compound; symmetry; functional; electrical conductivity per relaxation time σ/τ of the undoped material at 900 K [×10¹⁸ per Ω m s]
Rh2TeO6; P42/mnm, #136; HSE06 + SOC; 0.0024
MgB2C2; Pnnm; r²SCAN + SOC; 0.00061